Computed values

m-ZrO2, Ta_Zr-La_Zr associate, charge +1, spin 1/2, about C1 symmetry, nucleus: Zr with 7 O at 2.01 to 2.38 Å, 2.22 Å from the atom with the most spin by DD-PBE0 on HSE06 geometries (remark: not checked against measurements; a lower, rearranged state exists) → C_Q(⁹¹Zr) 28.6 MHz